Simulation summary

1. gas-phase protolysis MgCp2 + HI → MgCpI + CpH: ωB97X-D3(BJ) Mg-I bond length in the first product (bond formed by the reaction) 2.52 Å, MBO of the newly formed Mg–I bond in product 1 0.99, q_Mg (Hirshfeld, product 1) 0.50 e, distance between the newly bonded H and C atoms in the second product 1.11 Å, MBO(H–C) for the new bond in the second product 0.92